At the r2SCAN level, fluorine trapped by the silicon vacancy in nickel monosilicide (NiSi) (Pnma) (F next to 3 Ni) shows a shortest fluorine-nickel distance of 2.01 Å and a distance from F to the nearest ideal Si lattice site (vacant) of 0.62 Å.